Simulation summary

compound  case  method  remark  harmonic frequency [1/cm]
α-cristobalite SiO2(101) with 4.9 single silanols per nm²  band of the bend of OH bonded to Si (mixed with the Si-O stretch of OH bonded to Si; motion of the slab's own bonds; the 2nd highest in wavenumber of 3 such; one mode per cell) at the reacting site before the step B-O-H* + HfCl4 → B-O-HfCl3* + HCl (earlier: BCl3 binds at O-H and loses Cl as HCl, then H2O replaces the grafted group's Cl with OH, releasing HCl (twice)), 1.6 nm² cell  GGA-PBEsol  such values missed their lab check in r2SCAN+rVV10  944